DFT results

- Mo(110) with half a monolayer of O adsorbed at three-fold hollows in a (2×1) pattern, C atom (in CH3; bonded to 3 H, and to 3 Mo of the surface) of reacted AlMe3 (split into C2H6Al (on O) and CH3 (on Mo)), surface coverage 0.89 nm⁻²: PBEsol ΔSCF on r²SCAN+rVV10 geometries (remark: not checked against measurements; other products may be lower) C 1s binding energy shift relative to C bonded to 3 H and Al in gas-phase trimethylaluminum, with the work function of the adsorbate-free surface added -0.53 eV
- pristine AlN(10-10), C atom (in C2H5O; bonded to 2 H, O and C) of reacted EtOH (split into C2H5O (on Al) and H (on N)), surface coverage 1.08 nm⁻²: HSE06 ΔSCF on r²SCAN+rVV10 geometries (remark: not checked against measurements; other products may be lower) core-level C 1s binding-energy shift (relative to C bonded to 2 H, O and C in gaseous EtOH) -1.50 eV
- surface-hydroxylated (0001) α-Al2O3 (areal density of bridging OH = 15.3 nm⁻²), C atom (in C9H24HfN3; bonded to 3 H and C; one of 3 alike) of the adsorbed product of the step O-H* + Hf(NEtMe)4 → O-Hf(NEtMe)3* + HNEtMe, surface coverage 0.73 nm⁻²: HSE06 ΔSCF on r²SCAN+rVV10 geometries (remark: not checked against measurements; the product may have lower forms) C 1s core-level shift (CLS) relative to the C atom with 3 H and one C as nearest neighbors in the free Hf(NEtMe)4 molecule -1.44 eV
- α-cristobalite SiO2 (101) with silanol number α_OH = 4.9 nm⁻² (single silanols), C atom (in a molecule with no bond to the surface; bonded to 2 H, N and C; one of 2 alike) of intact adsorbed SiMe3(NEt2), surface coverage 0.61 nm⁻²: r²SCAN ΔSCF on r²SCAN+rVV10 geometries (remark: not checked against measurements) core-level C 1s binding-energy shift (relative to C bonded to 2 H, N and C in gaseous SiMe3(NEt2)) -0.02 eV, initial-state part of the C 1s shift (relative to C bonded to 2 H, N and C in gaseous SiMe3(NEt2)) 0.68 eV, final-state (screening) part of the C 1s shift (relative to C bonded to 2 H, N and C in gaseous SiMe3(NEt2)) -0.70 eV
- cubic diamond (carbon), Sn_{C}–H_{i}, charge +1, atom: C with 4 C at 1.54 to 1.55 Å and 1 Sn at 2.57 Å, 1.8 Å from the defect: HSE06 ΔSCF on r²SCAN geometries (remark: such values missed their lab check) E_B(C 1s) − E_B(C 1s, perfect crystal) 1.49 eV
- bare amorphous InGaZnO4, C atom (in C6H18N3Si; bonded to 3 H and N; C-N 1.48 Å) of reacted SiH(NMe2)3 (split into C6H18N3Si (on O and Zn) and H (on Ga)), coverage 0.86 per nm²: PBEsol ΔSCF on r²SCAN+rVV10 geometries (remark: not checked against measurements; one small patch, and a learned potential made the glass; other products may be lower) chemical shift ΔE_b of the C 1s core level relative to C with 3 H and one N as bonded neighbours in an isolated HSi(NMe2)3 molecule 0.62 eV
- Ru(0001)-(2×2) with 0.25 ML of O in hcp sites, C atom (bonded to 3 H and N; one of 8 alike) of intact adsorbed Ti(NMe2)4, surface coverage 0.99 nm⁻²: r²SCAN ΔSCF on r²SCAN+rVV10 geometries (remark: not checked against measurements) ΔBE(C 1s) relative to C bound to 3 H and N in TDMAT vapor, with the surface's pre-adsorption work function φ added -0.44 eV, initial-state part of the C 1s shift (relative to C bonded to 3 H and N in gaseous Ti(NMe2)4, after adding the adsorbate-free surface's work function) 1.84 eV, final-state (screening) part of the C 1s shift (relative to C bonded to 3 H and N in gaseous Ti(NMe2)4, after adding the adsorbate-free surface's work function) -2.28 eV
- dimerized Si(100) (2×1) fully covered by OH/H pairs, one per dimer, with the OH groups in line along one side of the row, C atom (in C12H33HfN4; bonded to 2 H, N and C; C-N 1.48 Å, C-C 1.51 Å) of reacted Hf(NEtMe)4 (turned into C12H33HfN4 (with H from the slab, on O)), surface coverage 0.42 nm⁻²: HSE06 ΔSCF on r²SCAN+rVV10 geometries (remark: not checked against measurements; other products may be lower) ΔBE(C 1s) vs. gas-phase TEMAHf (reference C bonded to 2 H, N and C) -0.19 eV
- bare RuAl(110), C atom (in CH3; bonded to 3 H, and to 2 Ru of the surface) of reacted AlMe2(OiPr) (split into C4H10AlO (on Al and Ru) and CH3 (on Ru)), coverage 1.00 per nm²: RPBE ΔSCF on r²SCAN+rVV10 geometries (remark: not checked against measurements; other products may be lower) C 1s XPS chemical shift from C bound to 3 H and one Al in gas-phase (CH3)2AlOCH(CH3)2, with the work function of the surface before adsorption added -0.98 eV
- 4H-SiC with a nitrided SiO2 dielectric on its polar faces, C atom (bonded to 2 O at 1.37 to 1.39 Å and 2 Si at 1.90 to 1.92 Å; bonded to the added O; 0.5 Å into the 4H-SiC from the interface at the C face (000-1) of 4H-SiC) at interstitial O (charge 0; 0.5 Å into the 4H-SiC from the interface at the C face (000-1) of 4H-SiC) in a stack: HSE06 ΔSCF (remark: atoms' shifts narrowly missed their lab check; one small model of the interface; a lower structure may be missing) change in the same atom's C 1s binding energy on introducing the defect 1.52 eV
- monoclinic zirconia, C_{O}–F_{O}, charge -1, on the O site with 4 Zr at 2.15 to 2.27 Å and the O site with 3 Zr at 2.05 to 2.16 Å, atom: C with 4 Zr at 2.12 to 2.16 Å, 1 F at 2.61 Å and 2 O at 2.70 to 2.74 Å, part of the defect: r²SCAN ΔSCF (remark: such values missed their lab check; less sure, as charge may have moved towards the hole) C 1s binding energy minus that of interstitial carbon in charge state +4 -11.71 eV, core-hole screening contribution to the C 1s binding-energy shift with respect to the carbon interstitial with charge +4 -1.61 eV
- surface-hydroxylated m-HfO2(-111) (2.3 OH_t and 2.3 OH_br per nm²), C atom (in C4H10Al; bonded to 2 H, C and Al; C-C 1.53 Å, C-Al 2.01 Å) of the adsorbed product of the step O-H* + AlEt3 → O-AlEt2* + C2H6, surface coverage 0.76 nm⁻²: HSE06 ΔSCF on r²SCAN+rVV10 geometries (remark: not checked against measurements; the product may have lower forms) XPS chemical shift of C 1s with respect to C bound to 2 H, C and Al in gaseous triethylaluminium -0.76 eV
- clean NiSi(010) slab (Miller indices referred to the Pnma cell with b shortest), C atom (in C8H13Pt; bonded to 3 H and C) of reacted Pt(MeCp)Me3 (split into C8H13Pt (on Si) and CH3 (on Si)), surface coverage 0.89 nm⁻²: RPBE ΔSCF on r²SCAN+rVV10 geometries (remark: not checked against measurements; the thin slab distorts; the surface is metastable, as it has a lower form; other products may be lower; the hole is probably overscreened in this small cell; a charge-transfer final state, so the main line may lie higher) core-level C 1s binding-energy shift (relative to C bonded to 3 H and C in gaseous Pt(MeCp)Me3, after adding the adsorbate-free surface's work function) -0.33 eV
- adsorbate-free CoSi2(111) cut to expose an intact Si-Co-Si sandwich layer, C atom (in C2H5Zn; bonded to 3 H and C) of reacted ZnEt2 (split into C2H5Zn (on Co and Si) and C2H5 (on Si)), surface coverage 0.91 nm⁻²: RPBE ΔSCF on r²SCAN+rVV10 geometries (remark: not checked against measurements; other products may be lower) C 1s binding energy shift relative to C bonded to 3 H and C in gas-phase diethylzinc, after adding the work function of the adsorbate-free surface -1.44 eV
- O-terminated TiN(111) (1 ML of O on the sites of the next N layer, with H on one third of the O atoms), C atom (in C8H27MoN4; bonded to 3 H and N; one of 8 alike) of reacted Mo(NMe2)4 (turned into C8H27MoN4 (with H3 from the slab, on O)), surface coverage 1.08 nm⁻²: RPBE ΔSCF on r²SCAN+rVV10 geometries (remark: not checked against measurements; an idealized termination; other products may be lower; the hole is probably overscreened in this small cell) core-level C 1s binding-energy shift (relative to C bonded to 3 H and N in gaseous Mo(NMe2)4, after adding the adsorbate-free surface's work function) -0.81 eV
- Si3N4(0001) (β phase, NH2: 6.0 nm⁻², NH: 6.0 nm⁻²), C atom (in C6H19HfN4; bonded to 3 H and C; one of 2 alike) of the adsorbed product of the step N-Hf(NEtMe)3* + N2H4 → N-Hf(NEtMe)2(NHNH2)* + HNEtMe (earlier: Hf(NEtMe)4 binds at N-H and loses NEtMe as HNEtMe), surface coverage 0.67 nm⁻²: PBEsol ΔSCF on r²SCAN+rVV10 geometries (remark: not checked against measurements; the product may have lower forms) C 1s core-level shift (CLS) relative to the C atom with 3 H and one C as nearest neighbors in the free Hf(NEtMe)4 molecule -1.50 eV